## BaSnxGe1−xO3 (x = 0.5)/KxNa1−xTaO3 (x = 0.5) heterojunction grown on SrTiO3(001)
a dielectric-dependent hybrid with spin–orbit coupling results
remark: this method failed a lab check: barrier for electrons
CBO (second layer relative to the first layer): 1.334 eV

## Im-3m Cs(110) on Immm Na2PtO2(001)
r2SCAN+rVV10 results
remark: this method failed a lab check: work of separation
ideal work of separation: 0.41 J m-2

## trigonal SrMg2N2(10-11) with an orthorhombic Rb2ZnCl4(001) overlayer
r2SCAN+rVV10 with HSE06 band edges results
VBO (film relative to the substrate): -4.25 eV
CBO (film relative to the substrate): -1.23 eV

## Cmcm Ta3N5(110) on P63/mmc WSe2(0001)
r2SCAN+rVV10 with HSE06 band edges results
VBO (film relative to the substrate): -0.72 eV
CBO (film relative to the substrate): 0.10 eV

## film of crystalline Mo3ZrC4 on a-ZrO2
DFT (r2SCAN) results
remark: a learned potential made the glass; this method failed its lab check
Φm,eff: 4.009 eV

## a-Sr0.9Hf0.1O1.1/Ge
dielectric-dependent PBE0 results
remark: a learned potential made the glass; this method failed its lab check
theoretical gate dielectric bandgap: 4.348 eV

## P42/mmc PtS(110) on I4/mcm SrS2(100)
r2SCAN+rVV10 with HSE06 band edges results
VBO (film relative to the substrate): -0.24 eV
CBO (film relative to the substrate): -1.05 eV

## tetragonal ZnSnAs2(110) covered by monoclinic SrBi2O4(100)
r2SCAN+rVV10 results
ideal work of separation: 0.72 J m-2
shortest nearest-neighbor distance across the interface: 2.02 Å
potential step due to the interface dipole: -2.14 eV

## rocksaline MgMoN2(0001) covered by cubic ZnGa2O4(111)
r2SCAN+rVV10 results
ideal work of separation: 4.70 J m-2
shortest nearest-neighbor distance across the interface: 2.02 Å
potential step due to the interface dipole: -1.00 eV

## hexagonal AlN(10-10) covered by hexagonal SrPd5(11-21)
r2SCAN+rVV10 results
shortest nearest-neighbor distance across the interface: 2.08 Å
potential step due to the interface dipole: -0.50 eV

## interface between YRh2 and GaSb(001)
r2SCAN with HSE06 band edges results
remark: this method failed its lab check
electron injection barrier: 0.12 eV
hole injection barrier: 0.42 eV

## single-layer ZrS2 in contact with RuO2(110)
r2SCAN+rVV10 with HSE06 band edges results
remark: this method failed a lab check: a barrier's change between two contacts, against spectra
electron injection barrier: 0.541 eV
hole injection barrier: 1.445 eV

## Cu(111)/Li2O(111)
r2SCAN+rVV10 with HSE06 band edges results
electron injection barrier: 5.10 eV

## CoSi2(110) contact to Si(110) with antimony substituted for silicon at the interface, 1.59×10¹⁴ per cm²
hybrid DFT (HSE06) results
remark: an idealized interface; the same calculation in r2SCAN failed its lab check
n-type SBH: 0.29 eV
valence-band Schottky barrier: 0.86 eV

## film of crystalline IrPd on a-ZrO2, with 2 interfacial O atoms per nm²
DFT (r2SCAN) results
remark: a learned potential made the glass
vacuum work function of the separated metal slab: 5.986 eV
unrelaxed work of separation: 1.996 J m-2

## cubic TaN(100) covered by NaCl-type ThGe(100)
r2SCAN+rVV10 results
ideal work of separation: 2.12 J m-2
shortest nearest-neighbor distance across the interface: 2.46 Å
work function difference (film minus the substrate): 0.80 eV

## I-42d ZnSiAs2(110) on Fd-3m Ge(110)
r2SCAN+rVV10 with dielectric-dependent hybrid r2SCAN band edges results
remark: not checked against measurements
VBO (film relative to the substrate): -0.80 eV
CBO (film relative to the substrate): 0.36 eV

## cubic Ge(110) with a cubic AlP(110) overlayer
r2SCAN+rVV10 with dielectric-dependent hybrid r2SCAN band edges results
remark: this method missed its lab check
CBO (film relative to the substrate): -0.08 eV

## hexagonal BaAgSb(10-10) covered by trirutile MgSb2O6(100)
r2SCAN+rVV10 results
ideal work of separation: 1.42 J m-2
shortest nearest-neighbor distance across the interface: 2.09 Å
potential step due to the interface dipole: 3.01 eV

## cubic TbHg(110)/orthorhombic Sr2PdO3(001) interface
r2SCAN+rVV10 with HSE06 band edges results
remark: this method failed a lab check: a barrier's change between two metals on one substrate; 4f levels left out
electron injection barrier: 0.35 eV
hole injection barrier: 1.68 eV

## Fd-3m YIr2(110) on Pnma GeSe(001)
r2SCAN+rVV10 with HSE06 band edges results
remark: this method failed a lab check: a barrier's change between two metals on one substrate
electron injection barrier: 1.01 eV
hole injection barrier: 0.32 eV

## tetragonal AlInP2(100) [zincblende (110)] covered by tetragonal InGaP2(100) [zincblende (110)]
r2SCAN+rVV10 results
work of separation W_sep: 2.10 J m-2
distance between the closest film and substrate atoms: 2.36 Å
interface dipole barrier: 0.09 eV

## Cu(111)/rutile-type GeO2(100)
r2SCAN+rVV10 results
remark: this method failed a lab check: a work of adhesion's change between two substrates
ideal work of separation: 0.70 J m-2
adhesion work (no more than twice the surface energy of the metal): 0.70 J m-2
θc: 129 deg

## orthorhombic GeSe(100) covered by cubic ScSe(100)
r2SCAN+rVV10 results
shortest nearest-neighbor distance across the interface: 2.80 Å
potential step due to the interface dipole: -0.77 eV

## rhombohedral CdCN2(11-20) covered by orthorhombic CaSO4(100)
r2SCAN+rVV10 results
ideal work of separation: 0.45 J m-2
shortest nearest-neighbor distance across the interface: 2.29 Å
potential step due to the interface dipole: 0.71 eV

## Ni(001) on ZrO2(210) (polar orthorhombic hafnia structure)
r2SCAN+rVV10 with HSE06 band edges results
electron injection barrier: 1.81 eV
experimental value: Ni on ZrO2: Schottky barrier for electrons 3.2 eV (ALD film on (100) Si, internal photoemission)

## interstitial hydrogen impurity at the interface between Pd(001) and GaAs(001), 1.56×10¹⁴ per cm²
hybrid DFT (HSE06) results
remark: an idealized interface; the same calculation in r2SCAN failed its lab check on Si and Ge
interstitial energy in the GaAs interior with respect to the main interface site: 2.40 eV
E(interstitial at interface) − E(main interface site): 0.00 eV
relative energy of an interstitial in bulk palladium (main interface site as zero): 0.12 eV

## film of Ca3Mo on a-HfO2
DFT (r2SCAN) results
remark: a learned potential made the glass
vacuum work function of the separated metal slab: 2.848 eV

## a-Zn0.8Y0.2O1.1/GaN
dielectric-dependent PBE0 results
remark: a learned potential made the glass
theoretical gate dielectric bandgap: 3.638 eV

## GaAs/GaAs1−xPx (x = 0.3125) heterojunction grown on AlAs(001)
HSE06 with spin–orbit coupling results
CBO (second layer relative to the first layer): 0.163 eV
VBO (first layer relative to the second layer): 0.077 eV
theoretical band gap of the first layer: 1.271 eV
theoretical band gap of the second layer: 1.512 eV

## cubic InSb(110) covered by L10 MnPt(110)
r2SCAN+rVV10 results
shortest nearest-neighbor distance across the interface: 2.61 Å
potential step due to the interface dipole: 0.28 eV

## C2/m NbAs2(001) on Pnma Sb2S3(100)
r2SCAN+rVV10 results
remark: this method failed a lab check: work of separation
ideal work of separation: 1.86 J m-2